DFT results

1. Zr₃Te₂S(10-10) surface [R32, #155], 3.7 Å thick layer: PBEsol (remark: doubtful: it includes the strain energy of another functional's geometry) specific surface energy 1.07 J/m²
2. Ti [Fm-3m], (110) surface, 11.5 Å film: PBE (remark: doubtful: it includes the strain energy of another functional's geometry) specific surface energy 2.06 J/m²; vs lab value: Ti (P63/mmc): mean surface energy = 1.7 J/m²
3. MgHf₂O₅(001) surface [Cmcm, #63], 15.5 Å thick layer: rSCAN (remark: doubtful: it includes the strain energy of another functional's geometry) specific surface energy 1.94 J/m²
4. TiMoN₂(11-20) surface [P-3m1, #164], 9.9 Å thick layer: LDA specific surface energy 2.96 J/m²
5. Cu3Sn [P63/mmc], (0001) surface, 4.3 Å film: PBE specific surface energy 0.89 J/m²
6. Ba₂Mn₂OSe₂F₂(100) surface [I4/mmm, #139], 8.5 Å thick layer: PBEsol specific surface energy 0.65 J/m²
7. ZrNbN₂(11-20) surface [P-6m2, #187], 6.1 Å thick layer: PET-OMat-S (machine-learned potential) specific surface energy 2.10 J/m²
8. Hf₃Ge₂(100) surface [P4/mbm, #127], 10.6 Å thick layer: PET-OMat-S (machine-learned potential) specific surface energy 2.07 J/m²
9. In₃AsSb₂(10-10) surface [P-3m1, #164], 10.6 Å thick layer: r²SCAN (remark: doubtful: it includes the strain energy of another functional's geometry) specific surface energy 0.56 J/m²
10. GaAlO₃(11-20) surface [R3c, #161], 4.9 Å thick layer: MACE-MPA-0 (machine-learned potential) specific surface energy 1.49 J/m²
11. PtPdGeSi(001) surface [P2₁/m, #11], 12.2 Å thick layer: PBEsol specific surface energy 1.25 J/m²
12. Mg₄SeTe₃(11-20) surface [P3m1, #156], 11.3 Å thick layer: PBE specific surface energy 0.28 J/m²